First-principles data

reaction Cu(dmap)2* → Cu(CH3N(CH3)CH2CH(CH2)O)(dmap)* + H* on Al-terminated θ-CuAl2(001) precovered with 1.6 dmap per nm², 1.83 nm² cell, dmap: 1-dimethylamino-2-propoxide; rev-vdW-DF2 (remark: this method missed its lab check on clean surfaces' barriers; the layer rearranges into a higher form than its reference, and a lower one may exist; the surface itself rearranges; a lower path, on which other bonds change too, may exist); activation barrier from the adsorbed reactant 2.34 eV
reaction Mo((CH3)3CN)2(CH3)Cl* → Mo((CH3)3CN)2Cl* + CH3* on Mo(110); optB88-vdW//rev-vdW-DF2 (remark: the same calculation in rev-vdW-DF2 missed its lab check; a ligand is bound by another atom than usual; further bonds break past the saddle); activation barrier from the adsorbed reactant 0.17 eV
elementary step Rh(PF3)2* + * → Rh(PF3)* + PF3* on Rh(211); RPBE//rev-vdW-DF2 (remark: the saddle is mainly another motion than the bond's breaking); activation barrier from the adsorbed reactant 0.11 eV
reaction SiC* → C* + Si* on Ru/Si-terminated CsCl-type RuSi(110); rev-vdW-DF2 (remark: this method missed its lab check); activation barrier from the adsorbed reactant 0.61 eV
reaction Co(Me-amd)2* → Co(CH3NC(CH2)NCH3)(Me-amd)* + H* on Si-terminated CoSi2(111), Me-amd: N,N'-dimethylacetamidinate; optB88-vdW//rev-vdW-DF2 (remark: the same calculation in rev-vdW-DF2 missed its lab check); activation barrier from the adsorbed reactant 0.81 eV; energy of the transition state relative to the gas-phase reactant -3.28 eV
surface reaction cyclo[C(CHCH3)CHCHCHCH](ads) → cyclo[C(CHCH2)CHCHCHCH](ads) + H(ads) on Ru(10-11); RPBE//rev-vdW-DF2; activation barrier from the adsorbed reactant 0.45 eV; energy of the transition state relative to the gas-phase reactant -1.47 eV
loss of one Cl atom from adsorbed Al(CH3)2BrCl to the Al/Sc-terminated Al3Sc(111) surface, leaving Al(CH3)2Br* and Cl*; rev-vdW-DF2 (remark: this method missed its lab check); activation barrier from the adsorbed reactant 0.16 eV
Al–ligand bond cleavage in Al(CH3CH(CH3)O)(C2H5)2* yielding Al(C2H5)2* + CH3CH(CH3)O* on the Al-terminated γ-TiAl (110) facet; RPBE//rev-vdW-DF2 (remark: a reactant or product has no intact minimum); activation barrier from the adsorbed reactant 0.78 eV; energy of the transition state relative to the gas-phase reactant 0.17 eV